Calculated properties

Calculations on Rh on Hf's site in monoclinic HfO2 (P21/c) (charge -2, spin 1/2, about C1 symmetry) with DFT-HSE06 yield a sum of Hf atomic spin populations of 0.01 electrons, a sum of O atomic spin populations of 0.17 electrons and a sum of Rh atomic spin populations of 0.82 electrons.